Computed values

PBEsol gives a neutral Fe-on-Co antisite defect (Fe$_\text{Co}$) in Fe$_{4}$CoAl$_{2}$ [R$\bar{3}$m, no. 166] (28-atom simulation cell, with respect to the elemental phases) (remark: doubtful) a formation energy of 0.40 eV. PET-OMat-S (machine-learned potential) gives a neutral Sb monovacancy (V$_\text{Sb}$) (next to 1 Al and 3 Ga) in Ga$_{2}$Al$_{2}$AsSb$_{3}$ [P3m1, no. 156] (32-atom simulation cell, with respect to the elemental phases) (remark: doubtful) a formation energy of 2.66 eV.